When PtSnO₄ (No. 12) is calculated with r2SCAN meta-GGA, the bulk modulus B is 99 GPa. When Ta₄As₃ (No. 12) is calculated with r2SCAN+rVV10, the ΔHf is -0.52 eV per atom. We ran r2SCAN meta-GGA on ordered Mg₀.₅Hg₀.₂₅Zn₀.₂₅Sb (No. 4) and found that its D_calc is 6.00 g/cm^3, its energy above the convex hull of competing phases is 64 meV/atom and its cohesive energy Ec is 2.13 eV per atom. We ran r2SCAN meta-GGA on ordered W₀.₇₅Mo₀.₂₅AlB (No. 44) and found that its ΔHf is -0.36 eV per atom. We ran r2SCAN+rVV10 on Cu₂ZnS₆ (No. 58) and found that its ΔHf is -0.30 eV per atom. When the (001) facet of Pb₂Se₁₁ (No. 4) is calculated with r2SCAN+rVV10, the γ_surf is 0.18 J/m2. When the (101) facet of TlAlGe₂O₆ (No. 88) is calculated with r2SCAN meta-GGA (remark: perhaps lowered by a distortion), the γ_surf is 1.03 J/m2. We ran r2SCAN+rVV10, from the Fermi surface on PbTe₃ (No. 123) and found that its direction-averaged plasma frequency is 7.29 eV. When zinc antimonite (ZnSb₂O₄) (No. 14) is calculated with HSE06 hybrid DFT, the computed min. direct gap is 3.29 eV. When Li2Ni6RhH9 (P-31m) is calculated with r2SCAN meta-GGA, the ΔHf is -0.14 eV per atom. We ran r2SCAN meta-GGA on the (100) surface of KTeO3 (I4) and found that its γ_surf is 0.35 J/m2. When ordered Cd₀.₃₇₅Zn₀.₆₂₅Br₂ (No. 10) is calculated with r2SCAN+rVV10, the bulk modulus B is 24 GPa. When lithium aluminate (LiAlO₂) (No. 115) is calculated with DD-RSH-CAM, the computed smallest vertical gap relative to the band gap Eg, both from DD-RSH-CAM is 0.02 eV. We ran r2SCAN+rVV10 on the (111) facet of fluorite-type lead fluoride and found that its IP is 6.68 eV. We ran r2SCANh on KCuSb₂Te₄ (No. 160) and found that its net magnetization is 0.00 μB per atom. When NaScS₂ (No. 166) (temperature: 300) is calculated with HSE06 hybrid DFT, the lattice thermal cond. κ_latt ∥ c (T = 300 K, HSE06, Boltzmann eq.) is 2.85 W/(m·K). When Rb₂TeS₂ (No. 36) is calculated with a fit to the RPA's screening (on r2SCAN's bands), the inverse screening length is 1.16 Å⁻¹. We ran the bands' velocities (r2SCAN, with PBEsol's spin-orbit correction) on WIrPt (No. 44) (spin-orbit: if heavy) and found that its ħω_p (r2SCAN, incl. any SOC correction) is 5.99 eV. We ran Boltzmann equation in r2SCAN+U on PbBiMnO₄ (No. 7) and found that its κC/(κP + κC) at T = 300 K (r2SCAN+U phonon BTE) is 51.42 % and its average phonon linewidth-to-frequency ratio at 300 K from the Boltzmann transport equation with r2SCAN+U is 7.22 %. When Zn₃GeP₂Se₂ (No. 6) is calculated with r2SCAN+rVV10, the computed energy gap is 0.08 eV. When the (11-1) facet of Sr₅Ge₂N₆ (No. 12) is calculated with r2SCAN meta-GGA, the γ_surf is 0.70 J/m2. We ran phonons alone in r2SCAN, at 300 K on Mg₂Cu₃Zn (No. 194) and found that its electron mean free path λ at 300 K (r2SCAN, with any SOC correction) is 14.3 nm and its resistivity due to electron-phonon scattering at 300 K is 8.40 μΩ-cm. When Ca₄RhV₃O₁₂ (No. 2) is calculated with r2SCAN+U, the cell volume per atom is 10.8 Å^3/atom. When PtGaSnIrS2 (P21) (wavelength: 248) is calculated with HSE06 hybrid DFT, the refractive index n at 248 nm from the HSE06 band structure is 2.88 and the double refraction at 248 nm calculated from HSE06 hybrid-functional bands is 0.547.